DFT results

[AM05] Nb2VRu6Zn3 in #71 (remark: doubtful: it includes the strain energy of another functional's geometry): NbRu2Zn–VRu2Zn mixing energy (Fm-3m endmembers as reference) = 3.170 meV/atom